DFT results

[rSCAN] InGaAlAs3 in P3m1, neutral As vacancy (next to 1 Al and 3 Ga), 24-atom cell, from the pure elements (remark: doubtful: it includes the strain energy of another functional's geometry): defect formation energy = 3.52 eV
[SevenNet-0 (machine-learned potential)] post-perovskite CaIrO3, neutral boron interstitial (B_i), 30-atom supercell, elemental reference states: defect formation energy = -1.67 eV
[LDA] MoVS2Se2 in P3m1, neutral vacancy on the sulfur sublattice (v_S) (next to 3 Mo), 24-atom supercell, elemental reference states (remark: doubtful: it includes the strain energy of another functional's geometry): defect formation energy = 3.85 eV
[MACE-MPA-0 (machine-learned potential)] willemite-II Si3N4, neutral vacancy on the nitrogen sublattice (V_N), Si-rich limit, 28-atom supercell: defect formation energy = 2.48 eV
[PBEsol] Mg2ZnO3 in P-3m1, neutral hydrogen interstitial (H_i), +3% biaxial strain in the (0001) plane (cubic {111}), 24-atom supercell, referenced to the pure elements: defect formation energy = 2.55 eV
[PET-OMat-S (machine-learned potential)] Hf2GeSiO8 in I-4, neutral Si-on-Hf antisite (site 2 of 2), 24-atom cell, from the pure elements: defect formation energy = 6.79 eV
[PBE] MgY2Ge2 in P4/mbm, neutral vacancy on the magnesium sublattice (V_Mg), 30-atom supercell, elemental reference states (remark: doubtful: it includes the strain energy of another functional's geometry): defect formation energy = 1.73 eV
[LDA] Ti4AlGeC2 in P-6m2, neutral Al vacancy, under -1.2% of biaxial strain in the (0001) plane (on the ordered crystal's own axes), 32-atom cell, from the pure elements (remark: doubtful: it includes the strain energy of another functional's geometry): defect formation energy = 3.22 eV